At the PBEsol ΔSCF on r2SCAN+rVV10 geometries level, an N atom (in C8H25HfN4; bonded to H, 2 C and Hf; donating an H bond to O) of reacted Hf(NMe2)4 (turned into C8H25HfN4 (with H from the slab, on O)) on hydroxylated ZnO(10-10) surface of wurtzite with 3.0 terminal OH, 3.0 bridging OH and 3.0 H2O molecules per nm² (θ = 0.75 nm⁻²) (remark: its lab check passed, but had no case like this; other products may be lower) shows a N 1s core ionization energy (relative to the vacuum level of the surface with no adsorbate, calibrated using one experimental peak) of 404.08 eV.